Relaxed structures from a DFT study of the P vacancy at the In core of the 30° Shockley partial in InP (F-43m)

They can include metastable forms and reference structures, such as a clean host or a free molecule. Learned potentials proposed many of the starting structures, and made any amorphous part.

The defect in the dipole's cell (In288P287, charge +1), relaxed in r2SCAN:
575
Lattice="22.3452 -20.4671 0.9988 21.172 20.4671 -0.9253 0 0 16.707" pbc="T T T"
P 13.002 9.798 -0.374
In 29.911 10.641 -0.365
P 27.52 9.766 -0.265
In 15.428 10.644 -0.264
P 17.902 6.392 -0.211
P 25.157 6.367 -0.189
In 20.322 7.227 -0.18
In 27.562 7.209 -0.248
P 20.287 9.784 -0.204
In 22.702 10.624 -0.206
P 15.45 13.211 -0.246
P 22.698 13.182 -0.174
In 17.878 14.046 -0.179
In 25.105 14.029 -0.211
P 22.837 2.966 -0.084
In 17.981 3.839 -0.135
In 25.245 3.812 -0.103
P 17.942 16.608 -0.098
P 25.127 16.585 -0.131
In 20.372 17.468 -0.079
P 13.533 -0.474 0.147
P 20.584 -0.421 0.067
In 15.874 0.447 0.052
In 23.002 0.413 0.069
P 18.309 -3.818 0.214
P 25.609 -3.81 0.238
In 20.719 -2.974 0.19
P 28.1 -0.374 0.162
In 30.61 0.561 0.241
In 13.554 -3.029 0.293
In 28.03 -2.941 0.321
P 30.516 -7.225 0.435
In 11.178 -6.562 0.471
P 11.23 -4.046 0.487
P 8.74 -7.284 0.602
In 32.881 -6.198 0.605
P 32.81 -3.568 0.649
In 6.344 -3.01 0.725
In 35.316 -2.876 0.86
P 6.386 -0.446 0.861
In 4.05 0.464 0.974
P 42.911 -0.437 1.061
P 35.395 -0.314 1.137
In 40.512 0.428 1.111
P 4.405 2.998 1.231
In 6.859 3.829 1.301
P 6.921 6.385 1.426
In 35.928 3.919 1.459
P 35.976 6.463 1.52
P 9.975 -0.635 1.628
P 33.536 3.162 1.644
In 9.359 7.203 1.632
P 11.898 2.923 1.726
In 31.133 7.307 1.689
P 31.13 9.847 1.715
In 11.785 10.684 1.69
P 28.78 6.345 1.826
P 14.246 6.386 1.782
P 16.651 9.794 1.832
In 26.317 10.617 1.832
In 14.309 3.828 1.86
In 28.878 3.769 1.901
P 21.534 6.376 1.916
In 16.671 7.233 1.865
In 23.948 7.216 1.901
P 23.908 9.774 1.881
In 19.073 10.634 1.882
P 19.085 13.195 1.91
P 26.306 13.175 1.864
In 21.502 14.042 1.922
In 33.006 0.643 1.973
P 19.199 2.979 1.974
P 26.462 2.952 1.981
In 21.615 3.819 1.99
P 21.556 16.602 2.004
In 23.971 17.464 1.982
In 12.247 0.411 2.148
In 26.675 0.397 2.143
In 21.932 -16.619 2.219
P 16.972 -0.419 2.2
P 24.251 -0.436 2.154
In 19.38 0.43 2.159
P 19.52 -17.483 2.251
P 22.001 -14.063 2.317
In 24.419 -13.214 2.334
P 21.939 -3.83 2.283
In 17.112 -2.972 2.308
In 24.353 -2.989 2.304
In 17.207 -13.171 2.371
P 24.439 -10.657 2.375
P 17.206 -10.621 2.409
In 19.616 -9.781 2.369
In 26.86 -9.814 2.432
P 26.848 -7.259 2.415
P 19.589 -7.227 2.36
In 14.756 -6.393 2.441
In 22.002 -6.385 2.352
P 29.212 -3.862 2.42
P 14.716 -3.838 2.408
In 12.375 -9.805 2.548
In 29.268 -6.405 2.503
In 9.961 -3.101 2.469
P 31.724 -10.688 2.587
P 12.359 -7.258 2.596
P 34.143 -7.203 2.645
In 7.533 -6.44 2.702
In 36.574 -6.375 2.825
P 7.558 -3.888 2.764
In 31.473 -2.611 2.782
In 7.817 0.427 2.796
P 36.622 -3.81 2.888
In 39.069 -2.995 2.987
P 2.953 -0.442 3.078
In 0.562 0.432 3.12
P 39.261 -0.435 3.156
In 36.855 0.417 3.171
P 8.135 2.925 3.375
P 37.094 2.978 3.501
In 34.757 7.266 3.624
In 32.313 3.957 3.74
P 10.585 6.306 3.742
In 10.595 3.722 3.753
P 32.333 6.489 3.762
P 13 9.79 3.795
In 29.922 10.658 3.818
P 30.101 2.66 3.876
In 13.001 7.214 3.852
In 27.574 7.209 3.909
P 27.531 9.77 3.909
In 15.424 10.642 3.908
P 15.443 13.21 3.919
P 15.536 2.974 3.986
In 17.964 3.82 4.045
P 17.891 6.379 3.966
P 25.165 6.365 3.984
In 20.312 7.223 3.997
P 20.285 9.783 3.973
In 22.701 10.63 3.97
P 22.71 13.192 4.002
In 17.87 14.046 3.997
In 25.122 14.046 3.965
P 25.183 16.609 4.044
In 30.344 -0.157 4.119
P 22.835 2.965 4.087
In 25.241 3.806 4.051
P 17.928 16.608 4.074
In 20.353 17.463 4.098
P 20.62 -0.432 4.236
In 15.677 0.429 4.25
In 23.026 0.414 4.228
P 23.123 -17.479 4.305
In 18.316 -16.617 4.346
In 25.547 -16.618 4.324
P 27.798 -0.495 4.278
P 18.387 -14.059 4.442
P 25.624 -14.062 4.427
In 20.797 -13.207 4.411
P 25.524 -3.879 4.425
P 18.325 -3.834 4.39
In 20.73 -2.985 4.367
P 13.233 -0.431 4.372
In 28.05 -13.218 4.506
P 28.085 -10.657 4.531
P 20.807 -10.65 4.455
In 15.997 -9.794 4.509
In 23.222 -9.809 4.461
P 23.195 -7.255 4.451
P 15.976 -7.243 4.511
In 18.38 -6.388 4.451
In 25.615 -6.428 4.492
In 13.479 -2.982 4.475
In 27.929 -3.046 4.461
P 13.597 -10.658 4.598
P 30.525 -7.241 4.607
In 30.512 -9.809 4.658
In 11.112 -6.353 4.659
In 32.943 -6.34 4.725
P 11.059 -3.763 4.681
P 32.99 -3.775 4.654
P 8.732 -7.257 4.784
In 6.429 -3.004 4.895
In 33.453 0.634 4.904
In 35.427 -2.981 5.005
P 6.723 -0.443 4.988
In 4.273 0.422 5.12
P 42.843 -0.442 5.244
P 35.727 -0.44 5.297
In 40.451 0.431 5.279
P 4.439 2.976 5.398
In 6.881 3.809 5.46
In 35.927 3.907 5.592
P 6.929 6.371 5.59
P 35.971 6.448 5.696
P 33.555 3.063 5.77
In 9.362 7.195 5.802
P 11.848 2.888 5.934
In 28.884 3.681 5.914
In 31.13 7.277 5.864
P 31.127 9.821 5.892
In 11.794 10.653 5.875
In 14.281 3.797 6.05
P 28.787 6.28 5.956
P 14.231 6.362 5.965
In 16.659 7.221 6.041
P 16.643 9.785 6.006
In 26.313 10.61 6.001
P 26.297 13.166 6.045
P 26.453 2.94 6.14
P 19.202 2.978 6.148
P 21.532 6.374 6.089
In 23.945 7.213 6.066
P 23.903 9.771 6.054
In 19.066 10.63 6.057
P 19.082 13.193 6.083
In 21.501 14.043 6.094
In 23.972 17.473 6.14
In 21.615 3.818 6.162
P 21.558 16.604 6.171
P 16.986 -0.429 6.299
In 19.386 0.427 6.294
In 26.597 0.392 6.332
P 19.506 -17.482 6.422
In 21.92 -16.617 6.397
P 24.194 -0.453 6.354
P 31.599 -0.435 6.409
P 21.997 -14.06 6.494
In 17.204 -13.183 6.54
In 24.413 -13.204 6.513
In 19.609 -9.789 6.549
P 19.578 -7.235 6.546
In 21.991 -6.396 6.536
P 14.713 -3.852 6.534
P 21.921 -3.841 6.477
In 17.107 -2.982 6.465
In 24.333 -3.004 6.498
P 17.199 -10.632 6.593
P 24.443 -10.647 6.552
In 26.867 -9.807 6.612
P 26.865 -7.248 6.589
In 14.757 -6.407 6.597
P 29.275 -3.828 6.569
In 12.115 0.404 6.569
In 12.369 -9.823 6.676
P 12.358 -7.275 6.684
In 29.289 -6.387 6.671
In 31.726 -2.965 6.696
P 31.726 -10.699 6.761
P 34.159 -7.243 6.833
In 7.524 -6.454 6.894
In 9.926 -3.1 6.91
In 36.587 -6.414 7.013
P 7.526 -3.907 6.987
P 36.654 -3.848 7.093
In 39.089 -3 7.178
P 2.974 -0.429 7.171
In 0.573 0.433 7.243
In 7.678 0.442 7.222
P 39.28 -0.439 7.379
In 36.904 0.474 7.38
P 8.09 2.96 7.578
P 9.934 -0.627 7.737
P 37.094 3.013 7.669
In 34.763 7.299 7.79
In 32.361 3.896 7.859
P 10.575 6.317 7.924
P 32.366 6.442 7.926
In 10.563 3.74 7.95
In 12.998 7.208 8.035
In 27.572 7.171 8.043
P 13.004 9.78 7.985
In 29.909 10.628 7.992
P 30.015 2.979 8.115
P 17.897 6.392 8.143
P 27.523 9.737 8.068
In 15.43 10.631 8.092
In 22.695 10.624 8.145
P 15.455 13.198 8.111
In 25.099 14.03 8.139
P 15.564 2.981 8.163
In 17.98 3.839 8.219
In 25.239 3.805 8.217
P 25.157 6.359 8.153
In 20.318 7.227 8.172
P 20.279 9.784 8.15
P 22.691 13.183 8.18
In 17.881 14.043 8.178
P 25.121 16.587 8.223
In 30.187 0.445 8.318
P 22.831 2.962 8.262
P 17.95 16.607 8.261
In 20.378 17.468 8.28
P 27.821 -0.459 8.441
P 20.561 -0.429 8.424
In 15.876 0.447 8.409
In 22.97 0.411 8.42
P 23.128 -17.48 8.472
In 18.333 -16.609 8.523
In 25.555 -16.621 8.484
In 20.706 -2.982 8.55
P 13.534 -0.476 8.502
P 18.391 -14.053 8.618
P 25.627 -14.064 8.594
In 20.802 -13.201 8.589
P 20.817 -10.644 8.632
In 23.232 -9.798 8.639
P 23.216 -7.241 8.626
In 18.364 -6.383 8.63
P 18.298 -3.827 8.571
P 25.588 -3.845 8.591
In 13.552 -3.032 8.647
In 28.015 -3.013 8.626
In 28.057 -13.232 8.674
P 28.087 -10.667 8.707
In 15.986 -9.785 8.685
P 15.955 -7.231 8.692
In 25.636 -6.402 8.662
P 13.573 -10.619 8.774
In 30.513 -9.821 8.831
P 30.522 -7.248 8.782
In 11.175 -6.567 8.824
P 11.228 -4.051 8.841
P 32.977 -3.801 8.84
In 32.946 -6.381 8.904
P 8.738 -7.296 8.959
In 6.339 -3.009 9.079
In 35.418 -3.025 9.176
P 6.382 -0.445 9.216
In 4.044 0.463 9.329
P 42.914 -0.436 9.423
P 35.71 -0.453 9.472
In 40.518 0.432 9.465
P 4.402 2.997 9.586
In 6.857 3.826 9.656
In 35.977 3.932 9.778
P 6.918 6.382 9.781
In 33.53 0.655 9.884
P 35.975 6.465 9.864
P 9.975 -0.635 9.981
P 33.561 3.143 9.993
In 9.357 7.197 9.987
In 31.157 7.269 10.027
P 11.898 2.923 10.081
P 14.244 6.39 10.148
P 31.139 9.816 10.064
In 11.792 10.651 10.06
In 14.309 3.831 10.219
In 28.808 3.844 10.195
P 28.769 6.393 10.16
In 16.67 7.233 10.223
In 23.948 7.213 10.244
P 16.646 9.795 10.196
P 23.907 9.771 10.227
In 19.07 10.634 10.24
In 26.317 10.61 10.161
P 26.305 13.169 10.207
P 19.202 2.979 10.329
P 26.434 2.96 10.326
In 21.619 3.817 10.343
P 21.535 6.373 10.266
P 19.08 13.195 10.272
In 21.499 14.042 10.279
In 23.968 17.463 10.34
P 21.552 16.602 10.367
P 24.206 -0.443 10.517
P 31.391 -0.446 10.498
In 12.247 0.411 10.502
In 19.386 0.43 10.527
In 26.601 0.412 10.509
P 19.517 -17.478 10.601
In 21.934 -16.617 10.572
P 21.941 -3.832 10.639
P 16.976 -0.418 10.56
P 22.002 -14.06 10.67
In 17.215 -13.174 10.716
In 24.421 -13.21 10.688
P 24.445 -10.65 10.729
In 19.616 -9.783 10.721
P 19.587 -7.229 10.713
In 22.001 -6.386 10.706
In 17.109 -2.973 10.665
In 24.359 -2.996 10.662
P 17.204 -10.625 10.761
In 26.867 -9.807 10.786
P 26.862 -7.245 10.765
In 14.755 -6.397 10.794
P 14.714 -3.841 10.763
P 29.253 -3.836 10.762
In 9.96 -3.101 10.822
P 31.722 -10.695 10.943
In 12.375 -9.812 10.897
P 12.358 -7.264 10.949
In 29.287 -6.403 10.852
In 31.681 -2.998 10.866
P 34.157 -7.24 11.024
In 7.53 -6.438 11.05
P 7.556 -3.887 11.116
In 7.817 0.427 11.148
In 36.589 -6.416 11.196
P 36.642 -3.844 11.278
In 39.085 -3.009 11.354
P 2.95 -0.442 11.436
P 39.291 -0.444 11.54
In 0.559 0.434 11.483
In 36.937 0.488 11.586
P 8.136 2.926 11.729
P 37.101 3.028 11.862
In 34.784 7.28 11.981
In 10.596 3.724 12.108
In 32.336 3.941 12.117
P 10.585 6.309 12.099
P 32.369 6.472 12.113
In 12.998 7.224 12.22
P 12.992 9.805 12.183
In 29.926 10.664 12.155
P 15.539 2.976 12.342
P 29.999 3.008 12.303
P 17.895 6.38 12.321
P 25.161 6.372 12.336
In 27.553 7.248 12.25
P 20.289 9.781 12.326
P 27.527 9.799 12.251
In 15.422 10.643 12.277
In 22.705 10.627 12.322
P 15.435 13.212 12.308
In 25.125 14.039 12.314
P 22.838 2.967 12.446
In 17.969 3.822 12.401
In 25.238 3.815 12.419
In 20.317 7.222 12.35
P 22.713 13.189 12.354
In 17.866 14.044 12.363
P 25.186 16.604 12.396
P 17.916 16.607 12.454
In 20.347 17.461 12.464
P 20.641 -0.425 12.605
P 27.805 -0.449 12.627
In 15.678 0.431 12.606
In 23.052 0.419 12.625
In 30.155 0.477 12.555
P 23.121 -17.477 12.661
In 18.347 -16.6 12.705
In 25.547 -16.615 12.679
P 18.333 -3.828 12.744
In 20.739 -2.979 12.724
P 13.234 -0.429 12.727
P 25.624 -14.058 12.782
P 18.393 -14.045 12.797
In 20.807 -13.194 12.765
P 20.817 -10.637 12.808
In 23.234 -9.791 12.814
P 23.216 -7.234 12.802
In 18.386 -6.383 12.805
In 25.636 -6.395 12.841
P 25.585 -3.837 12.77
In 13.479 -2.979 12.828
In 28.009 -3.002 12.83
In 28.05 -13.214 12.86
P 28.085 -10.652 12.887
In 16.006 -9.788 12.863
P 15.981 -7.237 12.865
P 13.605 -10.649 12.951
In 30.511 -9.807 13.011
P 30.521 -7.233 12.966
In 11.114 -6.35 13.009
P 11.059 -3.76 13.033
P 32.957 -3.762 13.022
P 8.734 -7.252 13.129
In 32.94 -6.35 13.087
In 6.429 -3.002 13.247
P 6.724 -0.441 13.341
In 35.409 -3 13.364
In 4.277 0.425 13.473
P 42.84 -0.442 13.611
P 35.71 -0.43 13.656
In 40.452 0.438 13.671
P 4.441 2.979 13.75
In 6.883 3.814 13.813
P 6.933 6.377 13.943
In 35.977 3.933 13.991
P 35.982 6.47 14.063
In 33.546 0.674 14.186
P 33.56 3.169 14.211
In 9.364 7.207 14.156
In 31.144 7.314 14.205
P 31.135 9.852 14.232
P 11.849 2.89 14.288
P 14.235 6.365 14.322
P 28.763 6.425 14.334
In 11.776 10.713 14.251
In 14.283 3.799 14.404
In 28.807 3.881 14.398
P 21.537 6.376 14.444
In 16.663 7.221 14.397
In 23.949 7.217 14.428
P 16.648 9.784 14.366
P 23.907 9.773 14.408
In 19.072 10.628 14.412
In 26.315 10.614 14.359
P 19.087 13.19 14.44
P 26.301 13.169 14.398
In 21.506 14.04 14.448
P 19.208 2.98 14.503
P 26.447 2.96 14.515
In 21.622 3.821 14.524
P 21.563 16.601 14.527
In 23.977 17.47 14.493
P 16.992 -0.426 14.653
P 24.294 -0.419 14.734
P 31.379 -0.414 14.654
In 19.393 0.43 14.654
P 19.507 -17.476 14.788
In 21.924 -16.612 14.756
P 21.998 -14.055 14.849
P 21.953 -3.82 14.824
In 17.113 -2.978 14.817
In 24.368 -2.975 14.849
In 26.734 0.419 14.79
In 17.22 -13.168 14.903
In 24.415 -13.197 14.868
P 17.21 -10.618 14.948
P 24.445 -10.64 14.906
In 19.621 -9.776 14.903
P 19.594 -7.221 14.898
P 26.862 -7.236 14.943
In 14.764 -6.398 14.95
In 22.009 -6.377 14.889
P 14.718 -3.845 14.887
In 12.114 0.406 14.923
In 12.38 -9.806 15.03
In 26.867 -9.797 14.968
P 12.364 -7.261 15.035
In 29.281 -6.381 15.036
P 29.252 -3.817 14.951
P 31.725 -10.683 15.117
In 31.675 -2.954 15.08
P 34.112 -7.16 15.246
In 7.528 -6.452 15.242
P 7.528 -3.905 15.338
In 9.928 -3.098 15.263
In 36.559 -6.377 15.388
P 36.582 -3.806 15.497
In 39.043 -3 15.548
P 2.981 -0.432 15.524
In 0.583 0.434 15.6
In 7.68 0.445 15.574
P 39.233 -0.438 15.747
In 36.849 0.46 15.87
P 8.092 2.963 15.93
P 9.935 -0.625 16.09
P 37.098 3.011 16.06
In 34.78 7.329 16.166
In 10.564 3.744 16.302
In 32.328 4.024 16.335
P 10.576 6.323 16.275
P 32.364 6.546 16.282
P 30.018 3.03 16.448
In 12.996 7.222 16.385
P 15.566 2.98 16.514
P 23.133 -17.478 16.827
In 25.559 -16.617 16.838
In 18.332 -16.604 16.892
P 25.63 -14.06 16.947
In 20.805 -13.194 16.946
P 18.394 -14.047 16.98
In 28.06 -13.223 17.026
P 20.823 -10.636 16.986
In 15.997 -9.768 17.042
In 23.238 -9.785 16.994
P 15.965 -7.216 17.045
P 23.229 -7.225 16.98
In 18.375 -6.373 16.983
In 25.649 -6.373 17.023
P 28.091 -10.658 17.061
P 13.585 -10.592 17.13
In 30.517 -9.8 17.187
